DFT results

According to RPBE-D3//r2SCAN+rVV10, SiH3(NMe2) adsorbed on Ge(100)-(2×1), with one Cl on each dimer atom (coverage 0.78 per nm², reacted: split into SiC2H8NCl (with Cl from the surface, unbound) and H (on Ge), 1 Si-H bond opened) (remark: not checked against measurements; other products may be lower) has a reactive adsorption energy from the gas (negative if exothermic) of -0.78 eV. According to r2SCAN ΔSCF on r2SCAN+rVV10 geometries, a C atom (bonded to H, 2 C and Mg; one of 10 alike) of gaseous bis(cyclopentadienyl)magnesium (MgCp2) (isolated molecular species) (remark: its lab check passed, but lacked some of these elements) has an EB(C 1s) (E_vac = 0, calibrated to one experimental line) of 289.97 eV, a carbon 1s core-electron binding energy shift (ΔCEBE) from C bonded to 4 H in gaseous CH4 of -0.87 eV, an initial-state term of ΔEB(C 1s) relative to C attached to 4 H in CH4 gas of 0.53 eV and a C 1s core-level shift minus its initial-state part, relative to C bonded to 4 H in gas-phase CH4 of -1.40 eV. According to r2SCAN+rVV10, Ru on free-standing graphene with a quadruple vacancy formed by removing one C and its three nearest neighbours (at its adsorption site) has a QTAIM charge of Ru of 0.85 e and a closest Ru–C distance of 2.05 Å. At the scalar-relativistic MP2 level, the isolated neutral Zr–Re diatomic system (lowest-energy state found, classical scattering from the repulsive branch, as a function of c.m. collision energy) (remark: not checked against measurements; far from CCSD(T), as second order isn't enough) shows a transport cross-section σtr at E = 100 eV of 4.70 Å², a transport cross-section σtr at E = 300 eV of 3.21 Å² and a transport cross-section σtr at E = 1000 eV of 1.90 Å². According to PBEsol on HSE06 geometries, a Si dangling bond (backed by three Si) (charge -1; 0.2 Å into the Si from the Si/SiO2 interface at the channel's lower face; nearest its centre are Si at 0.0 Å, Si at 2.4 Å and Si at 2.4 Å) in a stack of Si(001)/nitrided SiO2/HfO2 stack (remark: atoms' shifts narrowly missed their lab check; one small model of the interface) has a change in Si 2p binding energy on introducing the defect (initial-state model, 2-atom average at 3.7 Å from the defect centre) of -0.35 eV, an initial-state contribution to the defect-induced O 1s binding-energy shift of an atom 3.8 Å from the defect's center of -0.11 eV, an initial-state contribution to the defect-induced Si 2p binding-energy shift of an atom 3.8 Å from the defect's center of -0.34 eV, a change in Si 2p binding energy on introducing the defect (initial-state model, 3-atom average at 3.9 Å from the defect centre) of -0.32 eV and an initial-state contribution to the defect-induced O 1s binding-energy shift of an atom 4.0 Å from the defect's center of -0.30 eV. According to HSE06-D3//r2SCAN+rVV10, EtSH adsorbed on hydroxylated β-Ga2O3(010), with 5.8 terminal OH and 5.8 bridging OH per nm² (coverage 0.73 per nm², intact) (remark: not checked against measurements) has an adsorbate binding energy Eb (more negative = stronger binding) of -0.84 eV. At the PBE0-D3(BJ)//ωB97X-D3(BJ) level, the gas-phase dissociative electron attachment e⁻ + WOCl4(OMe2) → WCl4(OMe2) + O⁻ (remark: not checked against measurements) shows a reaction threshold energy from thermochemistry at 0 K of 4.44 eV. At the CCSD(T)//ωB97X-D3(BJ) level, gaseous Hf(NEtMe) (name: (ethylmethylamido)hafnium) (remark: not checked against measurements; spin-contaminated) shows a vertical ionization potential of 5.96 eV and an IE_ad of 5.89 eV. According to r2SCAN on HSE06 geometries, a vacancy of O next to interstitial H in alpha-quartz SiO2 (space group P3221) (charge 0, spin 1/2, about C1 symmetry, nucleus: Si with 3 O at 1.62 to 1.64 Å, with the most spin) (remark: this charge is never the stable one; the isotropic part lacks core polarization) has a ²⁹Si Fermi contact term of -1177 MHz and an axial spin-dipolar term b of the ²⁹Si A-tensor (A∥ = a_iso + 2b) of -58.3 MHz. At the PBEsol ΔSCF on r2SCAN+rVV10 geometries level, a C atom (bonded to H, O and 2 C; C-O 1.43 Å, C-C 1.52 Å; one of 3 alike) of intact adsorbed Ti(OiPr)4 on hydroxyl-terminated α-Al2O3(0001) at a bridging OH coverage of 15.3 nm⁻² (adsorbate coverage of 0.73 per nm²) (remark: not checked against measurements) shows a core-level C 1s binding-energy shift (relative to C bonded to H, O and 2 C in gaseous Ti(OiPr)4) of -0.72 eV. At the rev-vdW-DF2 level, the bond scission of adsorbed W(CO)5 that gives W(CO)4* and CO* on Si-terminated WSi2(112) with the tetragonal crystal structure (remark: this method missed its lab check) shows an activation energy from the adsorbed reactant of 0.65 eV. At the RPBE level, O diffusion along the Σ5(310)[001] STGB in fcc Rh (remark: the same calculation in r2SCAN missed its lab check) shows an energy penalty for substitutional occupancy by O relative to its most stable state there of 0.31 eV and an energy penalty for interstitial occupancy by O relative to its most stable state there of 0.00 eV. At the r2SCAN+rVV10 level, rutile TiO2 with 2 Ce for Ti in 8 formula units (one quasi-random cell, stress-free, space group P1) (remark: not checked against measurements; the rutile cell is partly reconstructed) shows a normalised weight w_O at the valence band edge of 0.95 and a normalised weight w_Ce at the conduction band edge of 0.96. At the optB88-vdW//rev-vdW-DF2 level, adsorbed SiCl3CH3 on Si-terminated Mo3Si(110) (remark: the same calculation in rev-vdW-DF2 missed its lab check on binding energies) shows a harmonic-oscillator adsorption free energy at 10 Pa, 200 °C of 0.64 eV, a harmonic-oscillator adsorption free energy at 10 Pa, 300 °C of 0.87 eV and a harmonic-oscillator adsorption free energy at 10 Pa, 400 °C of 1.11 eV. According to PBEsol + Landauer transport, tungsten at the Σ5 [001](210) symmetrical tilt grain boundary in fcc iridium (taking the place of iridium atoms, 1.21 solute atoms per square nanometre) (remark: the same calculation in r2SCAN missed its lab check on pure metals' clean boundaries; may not be converged) has an excess specific resistance relative to the clean boundary of 0.069 fΩ m², a specific resistance of 0.517 fΩ m², an average probability of electron reflection of 51.6 % and an areal Landauer conductance of 0.9989 ×10¹⁵ S/m². According to harmonic transition-state theory on rev-vdW-DF2, the reaction TiNBr2* → TiNBr* + Br* on N/Ti-terminated TiN(100) (remark: this method missed its lab check on barriers; the saddle has no imaginary mode on a rigid slab) has a log10 of the forward rate constant in s⁻¹ at 200 °C of -1.4, a log10 of the forward rate constant in s⁻¹ at 300 °C of 1.1, a log10 of the forward rate constant in s⁻¹ at 400 °C of 2.8 and a log₁₀(k_−1/s⁻¹), reverse step, per site with θ = 1 for each reacting adsorbate, T = 300 °C of 10.1.